Ba2NaKBr6 (R3), under biaxial strain of +1.5% in the (0001) plane by HSE -> computed bandgap 5.6 eV
CoMnEuP2 (I-4m2) by GGA-PBEsol -> N(E) within ~0.2 eV of EF 0.838 states/eV per atom, spin polarization near EF 43.82 %, maximum local spin moment 6.648 μB
Cd2ZnC3N6 (C2/m), at 16 GPa by PET-MAD-S 1.6 (machine-learned potential) (remark: without LO-TO splitting) -> top zone-centre optical mode 2158 cm^-1
Ba2Cu3S5 (Cmmm), +3% biaxial strain in the (001) plane, other dimensions held by r²SCAN -> lowest zone-center optical phonon frequency (negative if imaginary) -52.66 cm^-1
Pb2GeSn (P3m1), under biaxial strain of -1.6% in the (0001) plane by HSE -> N(E) within ~0.2 eV of EF 0.112 states/eV per atom, mean in-plane normal stress in the tension-positive convention -1.453 GPa
Co3PtGeSi3 (R3) by mBEEF -> computed bandgap 0.0 eV
TaN (P-62m) by vdW-DF3-opt2 -> N(E) within ~0.2 eV of EF 0.099 states/eV per atom
CdZn3Sr2Ge2Si2 (C2) by PET-OMAD-S (machine-learned potential) -> V/N 20 Å3/atom